zinc-blende gallium(III) arsenide [F-43m], Sn–vacancy defect pair (SnGa–VGa), charge 0, spin 1, about Cs symmetry, nucleus: As with 4 Ga at 2.45 to 2.48 Å, 6.84 Å from the atom with the most spin, mean of 2 alike by HSE06 (remark: probably depends on the cell's size; the isotropic part lacks core polarization; in a test radical the isotropic part was over 25% off the all-electron value) -> ⁷⁵As A-tensor principal value closest to zero -2.09 MHz, ⁷⁵As A-tensor principal value (second largest in magnitude) -2.49 MHz, principal HFCC A(⁷⁵As), greatest in magnitude 23.9 MHz